Relaxed structures from a DFT study of Al on Zr's site near the interface of amorphous ZrO2 on amorphous Al2O3

They can include metastable forms and reference structures, such as a clean host or a free molecule. Learned potentials proposed many of the starting structures, and made any amorphous part.

A periodic cell (Al53O158Zr39, charge -1), relaxed in r2SCAN:
250
Lattice="11 0 0 0 11 0 0 0 23.5601" pbc="T T T"
Al 3.239 7.122 0.124
O 0.687 4.504 0.16
Zr 10.986 6.554 0.15
Zr 4.599 2.214 0.444
Zr 1.068 9.472 0.394
O 9.577 3.089 0.536
O 7.067 7.273 0.461
O 2.279 0.146 0.564
O 3.676 5.388 0.576
Zr 8.093 1.786 0.824
O 10.03 8.276 1.014
Zr 7.983 8.929 1.039
Zr 4.417 9.965 1.094
O 1.594 7.552 1.27
O 8.562 10.93 1.356
O 4.315 7.717 1.498
O 0.85 1.979 1.636
O 7.357 4.999 1.612
O 6.256 9.811 1.773
O 4.267 1.031 2.017
Zr 5.247 5.729 1.971
O 4.923 3.627 2.05
O 10.214 5.851 2.103
Zr 10.99 3.817 2.206
O 0.651 9.876 2.349
O 6.873 1.588 2.538
O 3.221 9.822 2.734
Zr 2.026 0.61 2.764
Zr 10.572 8.047 3.016
O 8.437 8.934 3.091
O 1.5 4.21 3.351
Zr 8.234 5.342 3.414
O 6.559 6.697 3.408
Zr 2.957 7.873 3.356
O 3.841 6.031 3.469
Zr 7.381 10.779 3.474
Zr 5.156 2.33 3.63
O 9.435 3.617 3.56
O 1.173 7.144 3.918
O 9.064 0.775 4.033
O 3.282 1.555 4.167
O 6.887 3.914 4.229
O 9.334 6.945 4.348
O 0.883 0.941 4.383
O 5.995 9.556 4.458
O 4.375 3.805 4.813
Zr 2.649 4.861 4.839
Zr 7.433 7.96 4.852
O 10.784 8.981 4.875
Zr 8.345 2.479 4.993
O 6.522 1.376 5.096
O 3.471 8.36 5.227
Zr 10.38 10.88 5.41
O 8.396 9.798 5.568
O 7.536 5.977 5.673
Zr 2.278 1.378 6.005
Zr 5.827 4.766 6.011
Zr 10.984 7.283 6.049
O 1.695 6.12 6.135
O 9.963 1.865 6.192
O 1.736 3.458 6.208
Zr 4.796 9.484 6.202
O 4.156 0.446 6.423
O 10.342 5.313 6.384
O 1.348 10.619 6.389
O 4.178 5.864 6.511
O 7.86 3.506 6.706
O 6.535 8.326 6.657
O 5.001 3.248 7.221
Al 0.636 4.419 7.272
Zr 8.557 5.314 7.457
O 1.108 8.199 7.469
O 10.029 10.519 7.496
Zr 5.807 1.397 7.566
O 9.308 7.507 7.582
Zr 7.908 9.689 7.556
O 7.824 0.816 7.692
Zr 2.845 6.971 7.698
O 1.731 1.426 8.044
O 6.49 5.342 7.973
O 3.766 8.805 8.001
O 5.902 10.322 7.992
Zr 9.631 1.657 8.216
O 10.358 3.661 8.345
Zr 0.931 10.168 8.343
O 1.476 5.475 8.485
Zr 5.17 4.265 9.026
O 4.277 1.056 9.148
O 6.333 2.503 9.257
O 4.129 6.068 9.427
O 8.801 5.607 9.456
O 8.48 9.358 9.497
O 10.902 0.661 9.585
O 3.237 3.649 9.601
Zr 4.404 10.026 9.621
Zr 9.607 7.546 9.826
Zr 2.344 1.815 9.894
O 0.166 8.83 9.926
O 2.308 10.476 9.928
O 8.978 2.292 10.061
O 2.323 7.429 10.193
O 5.857 8.492 10.177
Zr 2.148 5.366 10.392
Zr 9.71 4.081 10.576
O 0.936 3.696 10.67
O 5.833 10.902 10.909
Zr 5.635 1.887 11.059
O 5.575 4.088 11.08
O 10.78 6.116 11.052
Zr 4.544 7.235 11.099
Zr 7.372 9.612 11.189
Zr 10.208 0.854 11.478
O 8.546 7.832 11.538
Zr 1.591 8.977 11.49
O 3.728 9.051 11.496
O 3.73 1.74 11.563
O 1.313 1.438 11.806
O 8.249 0.387 11.909
O 8.305 4.5 12.095
O 3.247 5.936 12.173
O 6.246 6.568 12.201
O 10.212 2.758 12.255
Al 6.578 4.823 12.262
O 10.963 10.095 12.296
Al 0.917 3.196 12.4
Al 10.836 6.31 12.835
O 6.487 2.128 12.913
Al 2.751 1.241 12.974
O 1.181 7.489 13.011
Al 7.648 7.343 13.088
O 0.693 4.804 13.237
O 7.11 9.094 13.172
O 2.132 10.478 13.413
Al 8.127 1.361 13.498
O 2.226 2.915 13.596
O 9.168 6.332 13.671
Al 2.754 6.612 13.784
O 4.256 0.644 13.861
O 9.834 0.749 13.858
O 6.675 4.635 14.027
Al 8.463 4.573 14.112
Al 0.339 10.663 14.052
O 3.572 8.189 14.158
Al 5.644 1.544 14.378
O 8.675 2.839 14.439
Al 3.592 10.008 14.435
O 4.417 5.869 14.633
O 7.049 0.472 14.696
Al 6.887 9.696 14.828
Al 1.54 4.097 14.865
O 6.805 7.321 14.898
O 0.866 1.186 15.091
Al 10.239 2.12 15.088
Al 4.936 7.533 15.174
Al 5.441 4.629 15.276
O 1.983 5.837 15.255
O 5.214 9.492 15.424
O 10.821 9.639 15.398
O 5.243 2.836 15.534
O 10.843 3.83 15.505
O 8.235 9.185 15.85
O 8.444 5.215 15.957
O 3.054 10.765 15.967
Al 8.206 7.318 16.087
Al 2.192 1.319 16.24
O 2.395 3.181 16.19
O 9.982 7.088 16.395
O 9.636 1.227 16.501
Al 9.33 10.427 16.543
Al 10.246 5.192 16.61
Al 0.062 8.46 16.689
O 4.321 7.357 16.84
O 5.851 4.889 17.047
Al 2.275 6.255 16.994
Al 4.347 10.307 17.177
Al 5.496 2.425 17.305
O 1.631 7.923 17.346
O 5.281 0.752 17.412
O 7.244 2.852 17.515
Al 7.64 4.659 17.488
O 0.719 5.507 17.538
Al 8.503 1.662 17.746
O 7.348 7.156 17.668
O 10.351 9.704 17.818
O 8.021 10.982 17.815
O 2.458 1.529 17.951
Al 2.52 3.377 17.975
Al 5.606 7.626 17.994
O 9.572 4.377 18.109
O 3.183 5.173 18.086
O 5.545 9.353 18.191
O 2.984 10.067 18.41
O 4.394 3.155 18.577
Al 4.895 4.974 18.63
Al 2.129 8.657 18.886
Al 6.898 10.226 18.901
O 1.134 3.541 19.137
Al 0.124 5.05 19.215
O 7.585 5.109 19.232
O 9.105 2.067 19.323
O 5.293 6.586 19.354
Al 7.992 6.944 19.445
Al 10.667 10.375 19.431
Al 2.655 0.496 19.463
O 9.726 6.834 19.642
O 7.664 8.832 19.693
O 0.827 0.629 19.755
Al 8.782 3.843 19.777
O 0.665 8.982 19.839
O 1.111 6.232 20.167
O 3.029 7.915 20.18
O 6.661 0.416 20.268
Al 0.956 2.308 20.393
O 5.304 4.43 20.446
O 2.712 1.999 20.476
Al 3.945 3.206 20.585
Al 10.99 7.543 20.591
O 9.414 10.796 20.569
Al 8.218 1.284 20.706
O 10.218 4.242 20.748
O 3.699 10.624 20.79
O 7.782 3.045 21.04
Al 2.673 6.305 21.017
Al 5.684 6.077 21.179
O 7.241 6.94 21.157
O 2.948 4.518 21.349
Al 7.222 8.675 21.398
Al 3.934 8.863 21.412
Al 5.238 0.268 21.458
O 5.03 2.206 21.595
O 5.637 9.353 21.677
Al 6.332 3.455 21.853
O 4.292 6.939 21.953
O 0.404 2.418 22.098
O 0.021 8.055 22.287
Al 9.471 10.645 22.327
O 8.41 1.033 22.477
Al 10.289 3.847 22.571
O 6.333 5.064 22.588
O 8.36 9.302 22.574
O 1.916 6.345 22.663
O 9.347 5.482 22.96
Al 2.443 4.533 23.112
O 3.099 8.907 23.08
O 0.02 10.965 23.054
O 5.055 0.322 23.244
O 2.736 2.763 23.424
Al 1.232 1.529 23.478
O 6.526 2.708 23.514
Al 7.675 5.704 23.539

A periodic cell (Al53O158Zr39, charge +2, net moment 1 μB), relaxed in r2SCAN:
250
Lattice="11 0 0 0 11 0 0 0 23.5601" pbc="T T T"
Al 3.281 7.1 0.019
Zr 0.041 6.52 0.149
O 0.723 4.479 0.174
Zr 1.116 9.432 0.333
Zr 4.607 2.287 0.448
O 9.622 3.059 0.531
O 3.721 5.372 0.517
O 2.321 0.123 0.558
O 7.104 7.197 0.56
Zr 8.111 1.804 0.819
Zr 4.463 9.957 0.939
O 10.12 8.237 1.079
Zr 8.073 8.848 1.056
O 1.714 7.537 1.17
O 4.384 7.737 1.357
O 8.545 10.928 1.447
O 7.448 4.929 1.61
O 0.885 1.914 1.67
O 6.29 9.748 1.692
Zr 5.353 5.77 1.852
O 4.293 1.14 2.037
O 4.994 3.695 2.036
O 10.251 5.784 2.132
Zr 10.998 3.762 2.209
O 0.841 9.749 2.386
O 3.407 9.875 2.649
O 6.965 1.66 2.659
Zr 2.076 0.531 2.751
Zr 3.009 7.923 3.125
Zr 10.698 7.959 3.083
O 8.467 8.897 3.135
Zr 7.341 10.746 3.291
O 1.508 4.116 3.397
Zr 8.268 5.271 3.423
O 3.941 6.12 3.361
O 6.636 6.633 3.412
Zr 5.127 2.429 3.639
O 9.427 3.492 3.57
O 1.352 6.939 3.68
O 3.287 1.484 4.242
O 6.888 3.9 4.289
O 8.889 0.536 4.364
O 0.882 0.764 4.444
O 9.415 6.887 4.408
O 6.131 9.612 4.519
O 4.293 3.916 4.747
Zr 2.606 5.168 4.682
Zr 7.469 7.904 4.88
O 0.03 8.907 4.919
Zr 8.287 2.412 5.042
O 3.479 8.435 5.049
O 6.322 1.502 5.266
Zr 10.38 10.732 5.555
O 7.558 5.925 5.751
O 8.676 9.307 5.846
Zr 2.126 1.526 5.929
O 1.654 3.608 5.998
Zr 5.746 4.809 6
O 1.585 6.314 6.058
Zr 4.772 9.409 6.131
O 10.003 1.865 6.238
Zr 10.735 7.191 6.199
O 3.997 0.513 6.423
O 4.081 5.939 6.447
O 10.306 5.179 6.472
O 6.432 8.267 6.655
O 7.775 3.359 6.799
O 1.275 10.93 6.819
O 4.878 3.306 7.211
Zr 5.774 1.455 7.404
Al 0.536 4.151 7.398
O 0.949 8.185 7.54
O 7.77 0.743 7.632
Zr 8.491 5.171 7.574
Zr 2.716 6.945 7.638
Zr 7.801 9.629 7.638
O 9.931 10.483 7.653
O 9.278 7.286 7.787
O 1.425 2.488 7.883
O 3.697 8.768 7.925
O 5.788 10.36 7.889
O 6.388 5.316 7.994
Zr 9.53 1.628 8.205
O 1.425 5.389 8.431
O 10.06 3.713 8.451
Zr 0.768 9.942 8.504
O 3.932 0.999 8.704
Zr 5.069 4.235 9.042
O 6.139 2.43 9.248
O 0.087 0.865 9.51
O 3.97 6.129 9.457
O 8.443 9.306 9.544
Zr 4.32 9.995 9.503
O 8.563 5.531 9.622
O 3.177 3.664 9.729
Zr 2.196 1.824 9.802
Zr 9.457 7.399 9.94
O 2.232 10.478 9.873
O 1.976 7.505 10.012
O 8.919 2.147 10.132
O 5.849 8.492 10.117
O 0.077 8.705 10.133
Zr 2.026 5.333 10.371
O 0.852 3.666 10.631
Zr 9.605 4.019 10.627
O 5.807 10.952 10.662
Zr 5.686 1.894 11.145
O 5.562 4.089 11.1
O 10.701 6.029 11.072
Zr 4.686 7.166 11.098
Zr 7.307 9.646 11.214
O 3.663 8.916 11.322
O 3.728 1.601 11.35
Zr 10.186 0.885 11.479
O 8.481 7.861 11.625
Zr 1.557 8.98 11.646
O 1.32 1.448 11.766
O 8.198 0.38 11.952
O 3.153 6.082 12.066
O 8.282 4.419 12.163
O 6.274 6.524 12.223
O 10.217 2.741 12.279
Al 6.574 4.766 12.324
O 10.968 10.145 12.302
Al 0.931 3.184 12.384
Al 2.79 1.236 12.877
Al 10.799 6.267 12.865
O 6.495 2.177 12.972
O 1.111 7.493 13.019
O 0.746 4.797 13.196
Al 7.615 7.353 13.16
O 6.97 9.102 13.166
O 2.157 10.471 13.361
O 2.293 2.912 13.527
Al 8.128 1.368 13.554
O 9.15 6.302 13.678
O 4.301 0.645 13.752
O 9.836 0.764 13.846
Al 2.769 6.618 13.774
O 6.664 4.641 14.082
O 3.579 8.211 14.098
Al 0.342 10.707 14.077
Al 8.448 4.567 14.191
Al 5.632 1.552 14.428
Al 3.622 10.029 14.417
O 8.672 2.834 14.484
O 4.416 5.883 14.564
O 7.037 0.481 14.718
Al 1.565 4.103 14.843
Al 6.874 9.71 14.844
O 6.813 7.325 14.906
O 0.882 1.22 15.058
Al 10.248 2.14 15.107
O 1.995 5.848 15.229
Al 4.934 7.549 15.156
Al 5.409 4.643 15.305
O 5.2 9.496 15.417
O 10.845 9.655 15.393
O 10.853 3.857 15.464
O 5.208 2.846 15.556
O 8.248 9.193 15.823
O 3.091 10.824 15.917
O 8.455 5.224 15.979
Al 8.221 7.33 16.112
Al 2.207 1.352 16.22
O 2.407 3.202 16.164
O 9.998 7.095 16.381
O 9.658 1.228 16.507
Al 10.263 5.204 16.613
Al 9.334 10.429 16.559
Al 0.077 8.466 16.682
O 4.336 7.341 16.814
Al 2.292 6.262 16.984
O 5.861 4.903 17.054
Al 4.348 10.326 17.171
Al 5.51 2.43 17.326
O 1.646 7.926 17.324
O 5.306 0.754 17.398
O 7.256 2.859 17.512
Al 7.654 4.663 17.506
O 0.747 5.498 17.518
O 7.358 7.173 17.676
Al 8.515 1.666 17.752
O 10.36 9.696 17.818
O 8.029 10.983 17.81
O 2.49 1.549 17.926
Al 2.538 3.394 17.962
Al 5.61 7.631 17.987
O 9.599 4.383 18.113
O 3.207 5.181 18.072
O 5.541 9.359 18.177
O 2.972 10.079 18.369
O 4.412 3.165 18.59
Al 4.917 4.985 18.638
Al 2.134 8.663 18.866
Al 6.893 10.239 18.895
O 1.165 3.537 19.127
Al 0.157 5.037 19.2
O 7.61 5.115 19.247
O 9.105 2.072 19.33
Al 2.674 0.505 19.436
O 5.32 6.593 19.355
Al 10.688 10.378 19.427
Al 7.994 6.96 19.462
O 0.847 0.637 19.732
O 9.722 6.868 19.663
O 7.638 8.845 19.709
Al 8.814 3.851 19.791
O 0.69 8.992 19.848
O 1.125 6.248 20.123
O 3.065 7.911 20.129
O 6.684 0.427 20.272
Al 0.987 2.306 20.387
O 2.741 1.988 20.471
O 5.35 4.435 20.452
Al 3.977 3.2 20.558
Al 0.007 7.549 20.591
O 9.437 10.794 20.577
Al 8.243 1.287 20.724
O 10.268 4.239 20.743
O 3.759 10.627 20.735
Al 2.691 6.292 20.955
O 7.847 3.059 21.094
Al 5.71 6.078 21.181
O 7.256 6.953 21.193
O 2.972 4.509 21.303
Al 3.964 8.875 21.348
Al 5.262 0.306 21.448
Al 7.229 8.694 21.416
O 5.064 2.226 21.588
Al 6.362 3.468 21.848
O 5.649 9.37 21.758
O 4.306 6.942 21.92
O 0.424 2.39 22.096
O 0.059 8.052 22.306
Al 9.499 10.626 22.324
O 8.417 0.995 22.506
Al 10.329 3.826 22.555
O 6.348 5.071 22.621
O 1.926 6.306 22.605
O 8.4 9.269 22.608
O 9.401 5.468 22.956
O 3.096 8.918 22.993
Al 2.465 4.522 23.069
O 0.025 10.948 23.099
O 5.09 0.398 23.238
O 2.737 2.756 23.412
Al 1.257 1.514 23.484
O 6.56 2.719 23.527
Al 7.739 5.66 23.536

A periodic cell (Al53O158Zr39, charge +3), relaxed in r2SCAN:
250
Lattice="11 0 0 0 11 0 0 0 23.5601" pbc="T T T"
O 0.732 4.474 0.14
Zr 0.057 6.5 0.233
Zr 4.622 2.22 0.447
Zr 1.09 9.436 0.386
O 9.613 3.082 0.503
O 3.883 5.322 0.511
O 2.332 0.104 0.567
O 7.047 7.143 0.567
Zr 8.117 1.802 0.787
Zr 8.015 8.812 1.007
Zr 4.426 9.977 1.025
O 10.021 8.213 1.058
O 8.514 10.9 1.397
O 4.36 7.709 1.46
O 0.818 1.862 1.633
O 7.489 4.886 1.604
O 1.453 7.566 1.696
O 6.262 9.7 1.716
Zr 5.429 5.658 1.911
O 4.375 0.999 2.04
O 5.023 3.592 2.059
O 10.248 5.74 2.142
Zr 10.99 3.714 2.15
O 0.629 9.938 2.323
O 7.037 1.653 2.651
O 3.282 9.804 2.747
Zr 2.018 0.559 2.765
O 1.683 4.139 3.004
Zr 10.675 8.046 3.029
O 8.489 8.894 3.119
Zr 3.127 7.846 3.247
Zr 7.384 10.735 3.249
Zr 8.351 5.263 3.416
O 4.026 6.047 3.398
O 6.684 6.604 3.402
Zr 5.17 2.306 3.639
O 9.493 3.47 3.59
O 1.444 6.768 4.034
O 3.207 1.637 4.128
O 6.952 3.897 4.26
O 9.46 6.896 4.336
O 8.905 0.444 4.405
O 0.935 0.795 4.501
O 6.131 9.612 4.48
Zr 2.648 4.824 4.562
O 4.392 3.806 4.737
Zr 7.435 7.906 4.848
O 0.136 8.928 4.818
Zr 8.329 2.375 5.034
O 6.406 1.477 5.25
O 3.477 8.308 5.287
O 1.411 6.456 5.465
Zr 10.482 10.754 5.523
O 7.634 5.949 5.724
O 1.637 3.622 5.863
Zr 5.837 4.749 5.945
O 8.861 9.039 5.901
Zr 2.286 1.569 5.996
O 10.012 1.853 6.226
Zr 10.423 7.376 6.234
Zr 4.816 9.586 6.164
O 4.024 5.819 6.301
O 4.12 0.531 6.372
O 10.342 5.344 6.566
O 6.471 8.356 6.64
O 7.727 3.4 6.737
O 1.409 10.916 6.804
O 4.911 3.3 7.189
Zr 2.838 7.112 7.222
Al 0.641 4.097 7.351
O 0.935 8.134 7.397
Zr 5.851 1.476 7.462
Zr 8.512 5.123 7.57
O 10.057 10.407 7.578
O 7.886 0.708 7.665
Zr 7.912 9.578 7.683
O 6.379 5.401 7.898
O 9.119 7.362 7.89
O 3.655 8.852 7.915
O 5.853 10.375 7.941
O 1.425 2.41 7.983
Zr 9.704 1.56 8.231
O 1.57 5.505 8.151
O 10.102 3.712 8.401
Zr 0.951 9.918 8.438
O 4.168 1.131 9.041
Zr 5.087 4.324 8.982
O 6.292 2.583 9.208
O 3.922 6.289 9.368
Zr 4.386 10.075 9.547
O 0.062 0.622 9.562
O 3.204 3.773 9.624
O 8.521 5.489 9.616
O 8.561 9.35 9.61
Zr 2.264 1.847 9.791
O 2.318 10.562 9.827
Zr 9.366 7.318 9.998
O 1.578 7.776 10.031
O 9.031 2.118 10.103
Zr 2.052 5.408 10.147
O 0.274 8.464 10.112
O 5.902 8.524 10.12
O 0.925 3.75 10.615
Zr 9.615 3.996 10.633
O 5.793 10.957 10.844
Zr 5.582 1.952 11.015
O 5.521 4.198 11.035
O 10.647 6.027 11.076
Zr 4.702 7.188 11.059
O 3.666 8.927 11.279
Zr 7.34 9.681 11.253
Zr 10.227 0.885 11.486
O 3.684 1.842 11.492
O 8.461 7.85 11.66
O 1.316 1.474 11.773
O 8.248 0.384 11.95
O 3.043 6.187 11.945
Zr 1.622 8.99 11.851
O 8.263 4.412 12.133
O 6.256 6.529 12.227
O 10.25 2.789 12.253
Al 6.554 4.762 12.298
O 10.978 10.111 12.303
Al 0.96 3.259 12.366
Al 2.76 1.307 12.935
O 6.455 2.179 12.863
Al 10.755 6.26 12.88
O 1.047 7.5 13.085
O 0.721 4.831 13.242
Al 7.571 7.347 13.186
O 6.975 9.106 13.184
O 2.135 10.482 13.41
Al 8.111 1.389 13.507
O 2.242 2.95 13.585
O 9.105 6.294 13.687
Al 2.733 6.58 13.749
O 4.25 0.66 13.788
O 9.844 0.79 13.824
O 6.629 4.616 14.062
O 3.524 8.214 14.061
Al 0.31 10.721 14.107
Al 8.412 4.57 14.196
Al 5.613 1.591 14.341
O 8.656 2.839 14.452
O 4.378 5.867 14.496
Al 3.616 10.044 14.455
O 7.006 0.514 14.674
Al 6.846 9.748 14.841
Al 1.525 4.113 14.882
O 6.772 7.292 14.907
O 0.868 1.215 15.083
Al 10.23 2.15 15.1
Al 4.895 7.541 15.118
Al 5.368 4.63 15.286
O 1.982 5.853 15.254
O 5.175 9.483 15.39
O 10.808 9.652 15.403
O 10.823 3.857 15.504
O 5.194 2.819 15.553
O 8.206 9.194 15.819
O 8.426 5.218 15.98
O 3.077 10.825 15.964
Al 8.193 7.324 16.095
O 2.377 3.204 16.197
Al 2.18 1.356 16.251
O 9.968 7.098 16.383
O 9.627 1.224 16.484
Al 10.235 5.209 16.639
Al 9.304 10.424 16.56
Al 0.054 8.463 16.696
O 4.296 7.305 16.776
O 5.813 4.905 17.037
Al 2.273 6.276 17.001
Al 4.299 10.329 17.229
Al 5.485 2.403 17.333
O 1.626 7.94 17.36
O 5.307 0.72 17.528
O 7.226 2.867 17.523
Al 7.604 4.683 17.507
O 0.708 5.54 17.565
Al 8.495 1.674 17.732
O 7.339 7.139 17.661
O 10.333 9.694 17.824
O 7.996 10.995 17.783
Al 5.582 7.589 17.949
O 2.457 1.544 17.957
Al 2.507 3.395 17.987
O 9.561 4.393 18.129
O 3.161 5.185 18.102
O 5.494 9.312 18.156
O 2.941 10.072 18.43
O 4.377 3.158 18.581
Al 4.868 4.966 18.628
Al 6.822 10.265 18.837
Al 2.096 8.657 18.916
O 1.13 3.558 19.148
Al 0.115 5.064 19.241
O 9.111 2.047 19.311
O 7.573 5.12 19.261
O 5.284 6.576 19.334
Al 8.003 6.976 19.433
Al 10.656 10.369 19.43
Al 2.632 0.512 19.472
O 7.63 8.872 19.635
O 9.73 6.851 19.68
O 0.81 0.63 19.75
Al 8.775 3.827 19.77
O 0.641 8.978 19.883
O 3.003 7.908 20.212
O 6.654 0.412 20.269
O 1.079 6.206 20.288
Al 0.933 2.309 20.383
O 2.693 2.005 20.493
O 5.294 4.419 20.453
Al 3.923 3.213 20.602
O 9.409 10.771 20.58
Al 8.227 1.259 20.694
Al 10.979 7.546 20.662
O 10.215 4.209 20.75
O 3.698 10.639 20.794
O 7.785 3.007 21.033
Al 5.762 6.06 21.114
Al 2.664 6.299 21.058
O 7.265 6.994 21.147
Al 7.22 8.732 21.338
Al 5.243 0.29 21.448
O 2.941 4.527 21.399
Al 3.939 8.898 21.375
O 5.012 2.216 21.625
O 5.634 9.37 21.702
Al 6.339 3.446 21.825
O 4.376 6.928 21.906
O 0.416 2.377 22.105
Al 9.491 10.616 22.325
O 0.118 8.039 22.385
O 8.427 1 22.49
Al 10.347 3.834 22.538
O 6.435 5.056 22.542
O 8.373 9.26 22.581
O 2.032 6.384 22.827
O 9.441 5.506 22.972
O 3.14 8.86 23.095
O 0.045 10.912 23.072
O 5.095 0.34 23.246
Al 2.505 4.514 23.165
Al 1.261 1.488 23.463
O 2.743 2.737 23.478
O 6.551 2.707 23.516
Al 7.761 5.641 23.528
Al 3.566 7.054 23.533
